CaIrO6Sr3 (R-3c, no. 167), (02-21)-oriented surface, top layer O (out of SrCaO2), then O, Sr, Ir, Sr and O and, on the other side, top layer O, then SrCaO (out of SrCaO2) and O by r2SCAN -> surface energy averaged over both terminations 1.33 J/m2, isotropic part of the mean tensile surface stress 0.5 N/m
Fe2NNiPd (P4/mmm, no. 123), (100)-oriented surface, top layer FePd, then FeNiN and, on the other side, top layer FeNiN, then FePd by r2SCAN -> surface energy averaged over both terminations 1.76 J/m2, isotropic part of the mean tensile surface stress 3.0 N/m
Ba4O12TiZr3 (I4mm, no. 107), (110)-oriented surface, top layer a half-occupied layer of O, then Ba2ZrTiO2 and, on the other side, top layer a half-occupied layer of O, then Ba2Zr2O2 by r2SCAN -> surface energy averaged over both terminations 1.35 J/m2, occupied surface-state energy referenced to the valence band top 0.31 eV, isotropic part of the mean tensile surface stress 0.5 N/m
Al16Co7Ti6 (Fm-3m, no. 225), (100)-oriented surface, top layer 4 Al, then Ti and, on the other side, top layer 4 Al, then Ti4Co3 by r2SCAN -> surface energy averaged over both terminations 2.19 J/m2, isotropic part of the mean tensile surface stress 1.2 N/m